Calculated properties

NaLiMgTe2 in Cm by r2SCAN → incompressibility 25 GPa
Nb₈W in No. 139 by PET-OMAD-S (machine-learned potential) → incompressibility 159 GPa
Ag2CdSiSSe3 in Cm by PBEsol → incompressibility 59 GPa
MoWS₃ in No. 6 by SevenNet-l3i5 (machine-learned potential) → incompressibility 95 GPa
CaRuRhAs₂ in No. 119 by PBEsol → incompressibility 97 GPa
Fe2Ni3Al3 in Amm2 by PET-OMat-S (machine-learned potential) → incompressibility 166 GPa
MnCo₈ in No. 139 by PBEsol → incompressibility 192 GPa
Ti3Fe5RuSi3 in Imm2 by PBEsol → incompressibility 252 GPa
Hf₈C₂N₃ in No. 12 by PBEsol → incompressibility 203 GPa
Ba₃Mo₂O₉ in No. 167 by PET-OMAD-S (machine-learned potential) → incompressibility 75 GPa
B₄As₃P in No. 215 by PBEsol → incompressibility 148 GPa
RuZn₄Cd₂ in No. 139 by PET-OMat-S (machine-learned potential) → incompressibility 93 GPa
YbNi₂As₂ in No. 69 by MACE-MPA-0 (machine-learned potential) → incompressibility 103 GPa
KSeO₄F in No. 2 by SevenNet-l3i5 (machine-learned potential) → incompressibility 14 GPa
YScTi₂V₂Ir₄ in No. 21 by r2SCAN → incompressibility 173 GPa
V₁₂As₃P in No. 202 by SevenNet-0 (machine-learned potential) → incompressibility 172 GPa
AgSbS₃ in No. 12 by PET-OMat-S (machine-learned potential) → incompressibility 32 GPa
Ni₂AuZn in No. 119 by SevenNet-l3i5 (machine-learned potential) → incompressibility 140 GPa
BaNi₂Ga₂ in No. 139 by PBEsol → incompressibility 66 GPa
CaCuAu₃Al₈ in No. 12 by MACE-MPA-0 (machine-learned potential) → incompressibility 100 GPa
CdZn₃Se₄ in No. 121 by PET-OMat-S (machine-learned potential) → incompressibility 52 GPa
BaSbAsP in Cm by PET-OMAD-S (machine-learned potential) → incompressibility 36 GPa
MnCuPt₈Pd₆ in No. 65 by PET-OMat-S (machine-learned potential) → incompressibility 186 GPa
Sc₃S₂ in No. 167 by PBEsol → incompressibility 94 GPa
Hf₃RhAu₂Al₃ in No. 189 by PBEsol → incompressibility 160 GPa
Al₂InGaN₄ in No. 82 by MACE-MPA-0 (machine-learned potential) → incompressibility 176 GPa
Ti8Ga4CN3 in P-3m1 by MACE-MPA-0 (machine-learned potential) → incompressibility 147 GPa
CaSnSe₂ in No. 123 by PBEsol → incompressibility 54 GPa
chromium diarsenide (CrAs₂) in No. 36 by PET-OMat-S (machine-learned potential) → incompressibility 123 GPa
PtPd5Ag4 in P4/mmm by MACE-MPA-0 (machine-learned potential) → incompressibility 121 GPa
Cs2HfCl5I in I4mm by PET-OMat-S+D3(BJ) (machine-learned potential) → incompressibility 12 GPa
Cs₂PdSe₂ in No. 71 by PBEsol → incompressibility 29 GPa